Computed values

[rev-vdW-DF2] bare (100)-oriented TiC surface, ordered monolayer of the thiol C12H26S (R-SH → RS* + ½ H2, R = dodecyl), 5.36 molecules per square nanometre, with 1 in the computational cell (remark: this kind of calculation missed its lab check): monolayer thickness (from the uncoated surface's top atom to the molecules', not counting H) = 15.8 Å
[rev-vdW-DF2] clean Rh(111), ordered monolayer of the thiol C10H5F17S (R-SH → RS* + ½ H2, R = 1H,1H,2H,2H-perfluorodecyl), 2.68 molecules per square nanometre, with 1 in the computational cell (remark: this kind of calculation missed its lab check): monolayer thickness (from the uncoated surface's top atom to the molecules', not counting H) = 11.3 Å
[rev-vdW-DF2] bare (110)-oriented NiAl surface, ordered monolayer of the phosphonic acid C4H11O3P (R-PO(OH)2 → RPO3* + H2, R = butyl), 3.46 molecules per square nanometre, with 2 in the computational cell (remark: this kind of calculation missed its lab check; the molecules pull a cation off the surface, and may etch it): monolayer thickness (from the uncoated surface's top atom to the molecules', not counting H) = 6.2 Å
[rev-vdW-DF2] bare rutile GeO2(110), ordered monolayer of the thiol C8H18S (R-SH → RS* + H*, R = octyl, H* on a surface anion), 4.2 molecules per square nanometre, with 3 in the computational cell (remark: this kind of calculation missed its lab check; sensitive to the slab's thickness; not every molecule is bonded to the surface; protons moved, so the layer isn't quite the equation's product): monolayer thickness (from the uncoated surface's top atom to the molecules', not counting H) = 9.7 Å
[rev-vdW-DF2] clean Ag(111), ordered monolayer of the amine C18H39N (R-NH2 → RNH2*, R = octadecyl), 3.97 molecules per square nanometre, with 2 in the computational cell (remark: this kind of calculation missed its lab check; not every molecule is bonded to the surface): monolayer thickness (from the uncoated surface's top atom to the molecules', not counting H) = 17.8 Å
[rev-vdW-DF2] bare Cu(110), ordered monolayer of the amine C8H19N (R-NH2 → RNH2*, R = octyl), 4.46 molecules per nm², 2 per cell (remark: this kind of calculation missed its lab check): monolayer thickness (from the uncoated surface's top atom to the molecules', not counting H) = 10.0 Å
[rev-vdW-DF2] clean Ru(0001), ordered monolayer of C6H6O (R-OH → RO* + ½ H2, R = phenyl), 3.17 molecules per square nanometre, with 1 in the computational cell (remark: this kind of calculation missed its lab check; a ring has leant over, and binds through its carbons): monolayer thickness (from the uncoated surface's top atom to the molecules', not counting H) = 3.7 Å
[rev-vdW-DF2] bare (110)-oriented RuAl surface, ordered monolayer of the amine C18H39N (R-NH2 → RNH2*, R = octadecyl), 5.32 molecules per square nanometre, with 2 in the computational cell (remark: this kind of calculation missed its lab check; r2SCAN+rVV10's magnetism here may be an artefact): monolayer thickness (from the uncoated surface's top atom to the molecules', not counting H) = 23.0 Å
[rev-vdW-DF2] hydroxylated wurtzite ZnO(0001), with 5.6 bridging OH per nm², ordered monolayer of the silanetriol C10H7F17O3Si (O-H* + R-Si(OH)3 → O-Si(OH)2R* + H2O, R = 1H,1H,2H,2H-perfluorodecyl), 2.77 molecules per square nanometre, with 1 in the computational cell (remark: this kind of calculation missed its lab check; the polar slab has an unscreened field; the silanes aren't cross-linked; protons moved, so the layer isn't quite the equation's product; includes a rearrangement of the surface): monolayer thickness (from the uncoated surface's top atom to the molecules', not counting H) = 12.0 Å